## reaction Ru(dmbd)(CO)3* → Ru(dmbd)(CO)2* + CO* on Ru(0001) precovered with 10.1 H per nm², 1.59 nm² cell, dmbd: 2,3-dimethylbutadiene
harmonic transition-state theory on r2SCAN+rVV10//rev-vdW-DF2 results
remark: the same calculation in rev-vdW-DF2 missed its lab check on clean surfaces' barriers; the search may have missed a lower arrangement of the layer; may be too fast, as any rise to the separated fragments isn't counted
lg(k_fwd/s⁻¹) at 200 °C: 11.8
lg(k_fwd/s⁻¹) at 300 °C: 12.1
lg(k_fwd/s⁻¹) at 400 °C: 12.2
log10(reaction probability per collision from the gas) at 300 °C, site blocking by the layer ignored: 0.0

## In-site-doped In2O3 (Ia-3) with [W]/([W] + [In]) = 3.12% (9.5×10²⁰ cm⁻³), periodic array of neutral dopants, site beside 6 O, at the undoped r2SCAN lattice, site symmetry 2
r2SCAN results
remark: the same calculation in HSE06 missed its lab check; another form is close in energy, and other methods may prefer it
relative shift in the optical (conductivity) effective mass caused by the spin–orbit interaction (undoped host, rigid-band model, matched electron concentration): 0.0 %

## Fe(OH)3(H2O)⁻ (aq), distorted tetrahedral, quintet
B3LYP-D4/C-PCM with no outer waters results
highest harmonic frequency: 3836 1/cm

## amorphous Si2N2O terminated with 1.7 NH2, 3.4 OH and 3.4 NH groups per nm², etch step (*NH)2(*O)Si(OH) + HF(g) → (*NH)2SiF(OH) + *OH (HF breaking the Si-O back bond, with a neighbouring group of the surface as the proton's relay), reacting Si: initial d(Si-O) = 1.62, 1.66 Å, d(Si-N) = 1.70, 1.73 Å, 1.66 Å bond broken, 1.18 nm² supercell
r2SCAN+rVV10 results
remark: this method missed its lab check on barriers; a higher saddle may lie on the way; its edge-sharing tetrahedra may be unusually reactive; one patch of a glass that a learned potential made; one site of one small amorphous model; the saddle covers only a later part of the step; the surface is metastable, as it has a lower form
energy barrier from the adsorbed reactants to the transition state: 2.21 eV
energy of the transition state with respect to the infinitely separated reactants: 1.69 eV

## β-Si3N4(0001) with 6.0 × 10¹⁴ NH2/cm² and 6.0 × 10¹⁴ NH/cm², etch step (*N)2SnF2 + H2O(g) → (*N)SnF2(OH) + *NH (H2O breaking the Sn-N back bond; once the site has reacted with 1 HF; Sn in place of the reacting Si atom; the site also has a dative bond to *NH2), in-plane cell area of 1.50 nm²
transition-state theory on RPBE//r2SCAN+rVV10 results
remark: r2SCAN+rVV10 missed its lab check on barriers; a higher saddle may lie on the way
log10 of the rate of passage through the TS in s⁻¹ per free site from the gas-phase reactant at 1 Torr and 25 °C: -22.6
log10 of the rate of passage through the TS in s⁻¹ per free site from the gas-phase reactant at 1 Torr and 250 °C: -12.3
log10 of the rate of passage through the TS in s⁻¹ per free site from the gas-phase reactant at 1 Torr and 600 °C: -6.7
log10 k (k in s⁻¹, reaction from the adsorbed state, 25 °C): -15.1

## the gas-phase dissociative electron attachment e⁻ + CoF2 → CoF + F⁻
PBE0-D3(BJ)//ωB97X-D3(BJ) results
remark: not checked against measurements; a ground state's spin is unsure
E_th (thermochemical, 0 K): 2.07 eV

## gaseous SF3⁺, singlet, cation of: sulfur trifluoride
ωB97X-D3(BJ) results
zero-point energy E_ZP: 0.269 eV

## AlMe2(OiPr) adsorbed on Ir(111), with a quarter layer of O in fcc hollows (2×2), coverage 0.98 per nm², reacted: split into AlC4H10O (on Ir and O) and CH3 (on O), 1 Al-C bond opened
r2SCAN+rVV10 results
remark: not checked against measurements; counts from the monomer, though the vapour can be largely dimers; other products may be lower
reactive adsorption energy from the gas (negative if exothermic): -3.53 eV